Simulation summary

When a Zn atom (bonded to 4 O; 3.62 Å from the defect) at an O vacancy (charge 0; the missing O was bonded to 2 Ga and 2 Zn; nearest metals Ga at 1.4 Å, Zn at 1.6 Å, Zn at 2.3 Å, Ga at 2.4 Å and Zn at 3.5 Å) in a-InGaZnO4 is calculated with r2SCAN meta-GGA (remark: not checked against measurements; a learned potential made the glass; with the core hole its sign may differ), the initial-state Zn 1s core-level shift (CLS) from the mean Zn binding energy in the defect-free film is -0.08 eV and the initial-state ΔBE(Zn 1s) vs. the same atom without the defect is -0.09 eV.